DFT results

When gaseous Ni(OAc)2 (name: bis(acetato)nickel) is calculated with binary-encounter-Bethe (BEB) theory on Hartree-Fock orbitals with an ωB97M-V threshold (remark: not checked against measurements; Hartree-Fock's electronic state may differ from DFT's; a ground state's spin is unsure), the total electron impact ionisation cross-section at 100 eV is 16.0 Å², the total electron impact ionisation cross-section at 200 eV is 14.0 Å², the total electron impact ionisation cross-section at 500 eV is 9.01 Å² and the total electron impact ionisation cross-section at 1000 eV is 5.69 Å².

We ran harmonic transition-state theory on optB88-vdW//rev-vdW-DF2 on the reaction CH3CH(CH3)NC(CH3)N* → CH3CH(CH2)NC(CH3)N* + H* on Al/Co-terminated CoAl(110) (remark: the same calculation in rev-vdW-DF2 missed its lab check on barriers) and found that its log10 of the forward rate constant in s⁻¹ at 200 °C is 5.6, its log10 of the forward rate constant in s⁻¹ at 300 °C is 6.7, its log10 of the forward rate constant in s⁻¹ at 400 °C is 7.4 and its common logarithm of the rate constant of the back reaction in s⁻¹ per site, at 300 °C and unit coverages is 4.5.

When an extra Al atom in organosilicate glass (SiCOH) with CH2 as a quarter of its bridges (charge 0, mean over cells' lowest sites) is calculated with PBEsol on r2SCAN geometries (remark: not checked against measurements; the glass is a bond-switching model), the dissolution energy relative to bulk Al is 2.31 eV and the formation energy with μ_Al set to the energy of an isolated Al atom is -1.50 eV.

When the reaction WO2(NH2)2(g) + e⁻ → WO2(NH2)(g) + NH2⁺(g) + 2e⁻ is calculated with CCSD(T)//ωB97X-D3(BJ) (remark: not checked against measurements), the thermochemical threshold at 0 K is 15.40 eV.

When Cu(Me-amd) adsorbed on Al-terminated θ-CuAl2(001) (Me-amd: N,N'-dimethylacetamidinate) is calculated with optB88-vdW//rev-vdW-DF2 (remark: the same calculation in rev-vdW-DF2 missed its lab check; some starts fell apart, so it may be short-lived), the binding energy to the surface (negative if bound) is -4.48 eV and the ΔE_form (ref. Cu(s), CH4(g), NH3(g), H2(g)) is 2.91 eV.

When an m-ZrO2 (-101) slab in vacuum (P21/c, 8 cation layers) (with 3 H2O taken up on each face per 35 Å² cell) is calculated with LDA on r2SCAN+rVV10 geometries (remark: not checked against measurements), the energy measured from the monoclinic (P21/c) bulk and a reservoir of free H2O at 0 K is -184.0 meV per cation.

When the gas-phase dissociation SnCl3(NHMe)⁺ → SnCl3⁺ + NHMe is calculated with ωB97M-V//ωB97X-D3(BJ) (remark: not checked against measurements; the ion is at best metastable), the energy change on dissociation at 0 K is 2.56 eV.

We ran r²SCAN on N_{Ga} in hexagonal GaN (charge +2, Cs symmetry, local vibrational mode: the 5th highest of 7, mostly of atoms other than the defect's N, in a phonon gap) and found that its kinetic energy distribution (KED) fraction of the mode for N at 1.41 Å from the defect N (higher-share atom of 2) is 0.41, its mode KE fraction on an N neighbour at 1.41 Å from the defect N (lower value of 2 such neighbours) is 0.40 and its fractional contribution to the kinetic energy of the mode from one nitrogen atom located 1.30 Å from the defect nitrogen is 0.11.

When the aqueous binding of C2O4²⁻ to [Pd(H2O)4]²⁺ yielding [Pd(C2O4)(H2O)2] + 2 H2O (ligand, in any protonation state: oxalate) is calculated with ωB97M-V/SMD//B3LYP-D4 with no outer waters (remark: this method missed its lab check; the method's mean absolute error on like measurements is 8.1 log units), the log10 of the complex formation constant at 25 °C is 24.5 and the ΔrG° at 25 °C is -140.0 kJ mol⁻¹.

When an In atom (neighbours O at 2.07, 2.13, 2.19, 2.20, 2.20 and 2.45 Å; nearest metal Zn at 2.93 Å; 4.3 Å from the defect) at interstitial H (charge 0; as H on metal; nearest metals Zn at 1.8 Å, Zn at 2.0 Å, In at 2.3 Å, Ga at 2.7 Å and Ga at 3.1 Å) in a-InGaZnO4 obtained at a quenching rate of 270 K ps⁻¹ is calculated with r²SCAN (remark: a learned potential made the glass; this method's Ga and In couplings were 30 to 70% too small in two measured radicals; the isotropic part lacks core polarization; this form is never the stable one in HSE06), the isotropic hyperfine interaction with the indium-115 nucleus is -57.7 MHz, the A_min(¹¹⁵In) (hyperfine principal value of smallest magnitude) is -52.8 MHz, the principal value of A(¹¹⁵In) with the second-largest magnitude is -59.6 MHz and the largest-magnitude principal value of the ¹¹⁵In hyperfine tensor is -60.6 MHz.

When the gas-phase dissociation CF3COMe → CF3CO + CH3 (parent molecule: 1,1,1-trifluoroacetone) is calculated with ωB97M-V//ωB97X-D3(BJ) (remark: not checked against measurements), the bond dissociation energy at 0 K is 3.83 eV.

When interstitial Li in alpha-quartz SiO2 (P3221) is calculated with r²SCAN (remark: a lower state may be missing), the number of unpaired electrons in the +1 charge state is 0.0 and the number of unpaired electrons in the 0 charge state is 1.

When the reaction between adsorbed cyclo[C(C(CH2)2)CCHC(CH3)CHCH] and adsorbed O that yields adsorbed cyclo[C(C(CH)(CH2))CCHC(CH3)CHCH] and OH on Ru(10-15) is calculated with RPBE//rev-vdW-DF2 (remark: not checked against measurements), the energy of reaction with all species adsorbed separately is -0.05 eV.

We ran LAK on r2SCAN geometries on a Zn atom (neighbours O at 1.91, 1.98, 2.29 and 2.30 Å; H at 1.78 Å; nearest metal Ga at 2.87 Å; 1.78 Å from the defect) at an O vacancy holding one H (charge 0; as H on metal; the missing O was bonded to 1 Ga and 2 Zn; nearest metals Ga at 1.8 Å, Zn at 1.9 Å, Zn at 2.1 Å, Zn at 3.2 Å and Zn at 3.2 Å) in amorphous In-Ga-Zn-O (In:Ga:Zn = 1:1:4) (remark: not checked against measurements; a learned potential made the glass; the isotropic part lacks core polarization; this form is never the stable one in HSE06) and found that its ⁶⁷Zn isotropic hyperfine parameter A_iso is 13.7 MHz, its principal value of A(⁶⁷Zn) with the smallest magnitude is 11.2 MHz, its ⁶⁷Zn hyperfine principal value (intermediate in magnitude) is 12.6 MHz and its largest-magnitude principal value of the ⁶⁷Zn hyperfine tensor is 17.3 MHz.

We ran ωB97M-V//r2SCAN+rVV10 on SiH2(NMe2)2 adsorbed on bare monoclinic HfO2(-111) (coverage 0.76 per nm², intact) (remark: not checked against measurements) and found that its ΔE_ads (negative means binding) is -2.53 eV.

We ran r2SCAN+rVV10 on rescaled rev-vdW-DF2 geometries on substitutional Cl on one Al site 4.0 Å below the Al-terminated Al3Ti(110) surface (remark: the same calculation in rev-vdW-DF2 missed its lab check on pure metals) and found that its reaction energy for substituting Cl for Al, consuming HCl(g) and yielding ½ H2(g) and Al(s) is 1.75 eV.

We ran B2GP-PLYP-D3(BJ)//ωB97X-D3(BJ) on the gas-phase dissociative ionization e⁻ + InCl(OEt) → In(OEt) + Cl⁺ + 2 e⁻ (remark: not checked against measurements) and found that its thermochemical threshold at 0 K is 14.83 eV.

When Pd on Si's site in 4H-SiC (P63mc) (on the hexagonal site of Si, net spin 3 μB at charge -1 and 2 μB at charge -2) is calculated with HISS (remark: this method missed its lab check), the transition level ε(−1/−2) measured from the VBM is 2.85 eV and the transition level ε(−1/−2) measured down from the CBM is 0.83 eV.

When a free pair of neutral argon and vanadium atoms (lowest electronic state found, head-on collision, by centre-of-mass energy) is calculated with scalar-relativistic PBE0 (remark: not checked against measurements), the minimum internuclear distance at a collision energy of 1 eV is 2.088 Å, the minimum internuclear distance at a collision energy of 3 eV is 1.835 Å, the minimum internuclear distance at a collision energy of 10 eV is 1.544 Å, the minimum internuclear distance at a collision energy of 30 eV is 1.255 Å, the minimum internuclear distance at a collision energy of 100 eV is 0.939 Å and the minimum internuclear distance at a collision energy of 300 eV is 0.710 Å.

We ran PBEsol (partly with r2SCAN force constants) + T-matrix and Boltzmann transport on P_{Ga} in alpha-Ga2O3 (R-3c) (neutral, 1e20 defects/cm³, averaged over directions) (remark: the same calculation in r2SCAN missed its lab check) and found that its lattice thermal conductivity κL at 200 K is 21.3 W/m·K, its lattice thermal conductivity κL at 400 K is 9.93 W/m·K and its lattice thermal conductivity κL at 600 K is 6.67 W/m·K.

We ran rev-vdW-DF2 on the band of the Al-F stretch of F bonded to Al (the lower in wavenumber of 2 such; 2 modes per cell) on Al2O3 (amorphous, F coverage 7.2 nm⁻²) (1.1 nm² cell) (remark: such values missed their lab check in r2SCAN+rVV10; one small patch, and a learned potential made the glass) and found that its mean harmonic wavenumber weighted by IR intensity is 822 cm^-1.

When the V_Si–O complex in orthorhombic RhSi (Pnma) (O next to 2 Si and 1 Rh, including the vacancy's formation, O taken from H2O with release of H2, removed Si referred to the pure element) is calculated with RPBE on rescaled r2SCAN geometries (remark: not checked against measurements), the heat of solution without zero-point correction is 4.11 eV and the solution energy with zero-point vibrational energy (ZPVE) evaluated at the r2SCAN level is 3.88 eV.

When an O atom (bonded to 3 In and 1 Ga at 1.89 to 2.30 Å) in amorphous In-Ga oxide (In:Ga = 1:1) (defect-free, quenched sample 3) is calculated with r²SCAN (remark: such values missed their lab check; a learned potential made the glass), the ¹⁷O NMR quadrupolar coupling parameter C_Q is 2.50 MHz and the EFG asymmetry parameter η is 0.38.

We ran r2SCAN+rVV10 on wurtzite Al0.67Sc0.33N with Si on 4.17% of the cation sites and C on 4.17% of the anion sites (stress-free, one quasi-random Al30Sc16Si2C2N46 cell, single domain) (remark: not checked against measurements) and found that its elastic constant C11 is 315 GPa, its elastic constant C12 is 154 GPa, its elastic constant C13 is 131 GPa, its elastic constant C33 is 219 GPa and its elastic constant C44 is 105 GPa.